Q: What does r²SCAN give for orthorhombic Zr2As2SeS (space group Imm2, No. 44)?
A: The bulk modulus K is 103 GPa.